We ran HSE06 ΔSCF on r²SCAN geometries on an O atom (of a hydroxyl; neighbours Zn at 2.05 Å (which has 4 O), In at 2.22 Å (5 O), In at 2.25 Å (6 O); H at 0.966 Å; 0.97 Å from the defect) at interstitial H (charge +1; as a hydroxyl; nearest metals Zn at 2.5 Å, In at 2.8 Å, In at 2.8 Å, Ga at 3.0 Å and In at 3.1 Å) in amorphous InGaZnO4 cooled from the melt at 270 K/ps (remark: a learned potential made the glass; without the cell's charged background, about 0.2 eV higher per unit of positive charge) and found that its O 1s binding energy relative to the average for oxygen in the defect-free film is 1.83 eV.